Calculated properties

ordered PbSe0.4Te0.6 (C2/m), Li_Pb (next to 6 Se), 1-in-15 replacement by hybrid DFT (HSE06) → calculated largest gap near EF 1.134 eV, calculated energy gap between occupied and unoccupied states 0.000 eV
Na2ZnGeO4 (Pc), neutral Zn-on-Na antisite (site 1 of 2), 32-atom cell by hybrid DFT (HSE06) → calculated largest gap near EF 3.888 eV, calculated energy gap between occupied and unoccupied states 0.000 eV
ordered Mg0.25Cd0.25Zn0.5Te (R3m) by hybrid DFT (HSE06) → calculated largest gap near EF 1.825 eV, calculated energy gap between occupied and unoccupied states 1.825 eV
HgRb6S4 (P63mc), N_S (8-fold site), 1-in-16 replacement by DFT (r2SCAN) → calculated largest gap near EF 1.221 eV, calculated energy gap between occupied and unoccupied states 1.221 eV